* (21$\bar{3}$1) twin in hcp Ru doped with Ag at the boundary, solute swapped for a Ru atom 0.2 Å from the plane of the boundary, one per 0.93 nm² of boundary area: r²SCAN (remark: this method missed its lab check) E$_{seg}$ vs. substitutional solute in bulk Ru (E$_{seg}$ < 0: segregation favored) -0.95 eV
* Sn at the coincidence interface between Ru(0001) and bcc Ta(110), 0.76 nm² of interface per solute atom, supercell with 6:5 surface cells, rotation angle 19.5°, in-plane strains in Ta of 0.2% and -1.8%: RPBE (remark: not checked against measurements; an idealized interface, with no sites tried inside the Ta) segregation energy at the most stable site, relative to a substitutional site in bulk Ru (negative = favorable segregation) -0.36 eV
* P segregated to the coincidence interface between Ru(0001) and N-terminated TaN(0001) in the WC structure, area per solute 1.01 nm², supercell with 16:13 surface cells, rotation angle 13.9°, in-plane strains in TaN of 2.2% and 2.2%: RPBE (remark: not checked against measurements; an idealized interface, with no sites tried inside the TaN) segregation energy at the most stable site, relative to a substitutional site in bulk Ru (negative = favorable segregation) -1.05 eV
* solute Zn atom at the coincidence boundary between the (0001) faces of Ru and Ti, solute on the most open Ru site, interfacial coverage 1 atom / 1.01 nm², surface cells matched 16:13, rotation 13.9°, Ti strained 2.2% and 2.2%: r²SCAN (remark: not checked against measurements; an idealized interface, with no sites tried inside the Ti) E$_{seg}$ vs. substitutional solute in bulk Ru (E$_{seg}$ < 0: segregation favored) -0.48 eV